DFT results

rev-vdW-DF2 run on adsorbed AlH₂(hfac) on copper (111), hfac: hexafluoroacetylacetonate (remark: a bond is so stretched that an adsorbate may be little more than its pieces) finished: shortest bond from adsorbate Al to surface Cu = 2.39 Å, shortest bond from adsorbate H to surface Cu = 1.69 Å, Al-H bond length within the adsorbate = 1.71 Å, longest Al-O bond length within the adsorbate = 1.82 Å, O-C bond length within the adsorbate = 1.30 Å, longest C-C bond length within the adsorbate = 1.52 Å